At the r2SCAN meta-GGA level, ScTi2N (#65) shows a density of states at the Fermi energy of 0.88 per eV per atom.

At the r2SCAN meta-GGA level, TaPdAl2 (#123) shows a density of states at the Fermi energy of 0.37 per eV per atom.

At the r2SCAN meta-GGA level, NiIn3Sn (#12) shows a density of states at the Fermi energy of 0.44 per eV per atom.

At the r2SCAN meta-GGA level, NiGaSi (#216) shows a density of states at the Fermi energy of 0.30 per eV per atom.

At the r2SCAN+rVV10 level, Y8SnGe3Te4 (#166) shows a density of states at the Fermi energy of 0.11 per eV per atom.

According to r2SCAN meta-GGA, Sc2Nb3Si4 (#14) has a density of states at the Fermi energy of 0.42 per eV per atom.

At the r2SCAN meta-GGA level, V7Ga (#139) shows a density of states at the Fermi energy of 0.78 per eV per atom.

According to r2SCAN meta-GGA, YScS (#156) has a density of states at the Fermi energy of 0.53 per eV per atom.

At the r2SCAN+rVV10 level, ScTe2 (Cmcm) shows a density of states at the Fermi energy of 0.19 per eV per atom.

At the r2SCAN+rVV10 level, La2Ge2Te (#166) shows a density of states at the Fermi energy of 0.41 per eV per atom.

At the r2SCAN meta-GGA level, UNi2As2 (#129) shows a density of states at the Fermi energy of 0.52 per eV per atom.

At the r2SCAN meta-GGA level, FePt6Zn (#123) shows a density of states at the Fermi energy of 0.77 per eV per atom.

According to r2SCAN meta-GGA, Nd2Re3B6 (#15) has a density of states at the Fermi energy of 0.39 per eV per atom.

According to r2SCAN meta-GGA, La2RhZn7 (#115) has a density of states at the Fermi energy of 0.57 per eV per atom.

At the r2SCAN meta-GGA level, B2 HfPt (Pm-3m) shows a density of states at the Fermi energy of 0.71 per eV per atom.

At the r2SCAN meta-GGA level, Zr3PdPt2Zn2In (#38) shows a density of states at the Fermi energy of 0.53 per eV per atom.